Simulation summary

LDA gives intermetallic CuPt₃Al₁₂ (Im3̄m) (remark: doubtful: it includes the strain energy of another functional's geometry) an E_mix (ref. CuAl₃ and PtAl₃, both Pm3̄m) of -4.661 meV/atom.